[DD-r2SCANH] C4H3BrN2 [P21/c], at 2 GPa: theoretical band gap = 5.62 eV